DFT results

When ordered MgTe0.25Se0.25S2.5 (space group P-1, #2) is calculated with DFT-PBEsol, the V/N is 20.7 Å³/atom.
When Mo10Nb5Zr (space group I-42m, #121) (dopants close together) is calculated with DFT-HSE06 (remark: doubtful: it includes the strain energy of another functional's geometry), the energy change ΔE on forming the pair from isolated defects is 0.019 eV.
We ran DFT-r2SCAN on the point defect Pd_Rh (4-fold site) in Rh6YSi4 (space group P-6m2, #187) (substituted fraction x = 1/18) and found that its substitution energy is 0.21 eV.
When the (0001) surface of Pd3NiSb8 (space group R-3) (7.4 Å film) is calculated with DFT-HSE06, the work function Φ is 4.65 eV.
When Ca2Pd2Al4SiGe (space group Amm2) is calculated with DFT-r2SCAN, the mass density is 4.448 g/cc, the mean nearest-neighbor separation is 2.622 Å, the unit-cell parameter a is 5.743 Å, the b lattice parameter is 5.736 Å, the cell length c is 11.37 Å and the mean interatomic distance between germanium and its 5 nearest neighbouring atoms is 2.630 Å.
We ran DFT-HSE06 on Ga substituting for B (next to 5 B and 1 C) in B13C2 (space group R-3m) (1 in 52) and found that its density of states N(E) averaged over approximately E_F ± 0.4 eV is 0.086 states/eV per atom.
When the point defect Nb_Mo (14-fold site) in CrMo3 (space group P4/mmm, #123) (substituted fraction x = 1/24) is calculated with DFT-HSE06, the substitution energy is -0.38 eV.
When In4Co (space group Pm-3m, #221) is calculated with DFT-HSE06, the computed energy band gap is 0.00 eV.
When Zn5Au (space group P-62m, #189) is calculated with PET-OMat-S (machine-learned potential), the single-crystal elastic constant C44 is 33.42 GPa and the Poisson's ratio ν_H in the Hill approximation is 0.362.
We ran DFT-PBEsol on Zn3RhLa3Ge2 (space group P-62m, #189) and found that its V/N is 21.0 Å³/atom.
We ran LDA (VWN) on the (001) B19 IrW surface (space group Pmma, #51) (14.4 Å slab) (remark: doubtful: it includes the strain energy of another functional's geometry) and found that its surface energy per unit area is 2.98 J/m2.
We ran DFT-HSE06 on the point defect S_O (site 2 of 2) in 6H-barium ruthenium trioxide (substituted fraction x = 1/18) and found that its density of states N(E) averaged over approximately E_F ± 0.4 eV is 0.363 states/eV per atom.
We ran DFT-PBEsol on the point defect Cd_Ga in Ga3In2NiY3 (space group P31m, #157) (substituted fraction x = 1/9) and found that its substitution energy is 0.41 eV.
We ran MVS on Cl substituting for N in AlN (space group Fm-3m) (12.5% Cl) (remark: doubtful) and found that its total spin magnetic moment of the cell is 0.443 μ_B and its maximum atom-resolved spin moment is 0.026 μ_B.
When the point defect Hg_Na in sodium hydrogen fluoride (space group Pnnm, #58) (substituted fraction x = 1/8) is calculated with DFT (LDA) (remark: doubtful: it includes the strain energy of another functional's geometry), the substitution energy is 4.96 eV.
When the neutral point defect V_Ba (9-fold site) in Ti2Ba3O6 (space group I4/mmm, #139) (44-atom supercell, elemental reference states) is calculated with r2SCAN+rVV10, the defect formation energy is 2.17 eV.
We ran DFT-PBEsol on the neutral point defect V_Fe in PtFeSc2 (space group Fm-3m, #225) (32-atom simulation cell) (remark: doubtful) and found that its total spin magnetic moment of the cell is 2.099 μ_B.
When the (100) surface of MgIrGe (space group P4/nmm) (12.2 Å film) is calculated with SCAN+rVV10 (remark: doubtful: it includes the strain energy of another functional's geometry), the surface energy per unit area is 1.65 J/m2.
When Li4SnPbS4Se2 (space group Cm) is calculated with DFT (LDA) (remark: doubtful: it includes the strain energy of another functional's geometry), the formation enthalpy is -0.84 eV atom⁻¹.
When the (110) surface of PtCu (space group Pmc21) (11.4 Å film) is calculated with optPBE-vdW (remark: doubtful: it includes the strain energy of another functional's geometry), the surface energy per unit area is 1.83 J/m2.
When the neutral point defect V_Zr (site 2 of 2) in NbTi3Zr2N6 (space group Pm, #6) (24-atom supercell, elemental reference states) is calculated with DFT-PBEsol, the defect formation energy is 3.52 eV.
In experiments on GeTe2 (phase not stated), the optical gap is 0.84 eV (film, annealed at 80 °C, partly crystallised, Tauc plot). When germanium ditelluride (space group C2/c, #15) is calculated with HSE12s, the computed energy band gap is 0.38 eV.
We ran SG4 on the (001) CdNaAs surface (space group Pnma, #62) (4.0 Å slab) (remark: doubtful: it includes the strain energy of another functional's geometry) and found that its surface energy per unit area is 0.45 J/m2.
We ran DFT-PBEsol on the (110) RhRb3H6 surface (space group Fm-3m, #225) (6.1 Å slab) and found that its surface energy per unit area is 0.29 J/m2.
When a film, in (001) orientation, of AlAu2 (~11 Å thick, outermost Au replaced by Zn) is calculated with optPBE-vdW, the work function Φ is 4.41 eV.
When Co3U2Ge (space group P6_3/mmc, #194) is calculated with WC, the density of states N(E) averaged over approximately E_F ± 0.4 eV is 1.655 states/eV per atom and the maximum atom-resolved spin moment is 0.000 μ_B.
We ran SevenNet-l3i5 (machine-learned potential) on Co2Ir (space group C2/m, #12) and found that its formation enthalpy is -0.02 eV atom⁻¹.
When the (100) ordered In0.8Ga0.2As0.4Sb0.6 surface (space group Imm2, #44) (4.4 Å slab) is calculated with DFT-r2SCAN, the surface energy per unit area is 0.39 J/m2.
We ran r2SCAN+SOC on the (001) Mo5W6Nb surface (space group Immm, #71) (20.1 Å slab) and found that its work function Φ is 4.70 eV.
We ran DFT-HSE06 on W substituting for Ti in TiNb6Ga (space group Amm2) (1 in 4) and found that its substitution energy is 0.39 eV.
We ran DFT-PBEsol on Al2CuCo2 (space group R-3m, #166) and found that its density of states N(E) averaged over approximately E_F ± 0.4 eV is 0.994 states/eV per atom, its spin polarisation near the Fermi level is -39.43 % and its maximum atom-resolved spin moment is 0.927 μ_B.
When the (010) W2Ta2C3Si surface (space group C2/m, #12) (6.1 Å slab) is calculated with DFT-HSE06, the work function Φ is 4.64 eV.